When TaPtS$_{4}$ (P2/m) is calculated with r2SCAN+D3(BJ), the cell length a is 5.663 angstrom, the lattice constant b is 3.508 angstrom, the lattice constant c is 5.999 angstrom, the ρ is 7.025 g/cc, the mean distance to the closest neighbouring atom is 2.422 angstrom and the angle β between the conventional lattice vectors a and c is 90.29 degrees.